{"compound": "bulk α-PbO2-type (Pbcn) TiO2", "method": "r²SCAN+rVV10", "remark": "not checked against measurements; these methods wrongly put other TiO2 phases below rutile", "energy relative to the bulk rutile (P42/mnm) phase [meV per cation]": -26.6}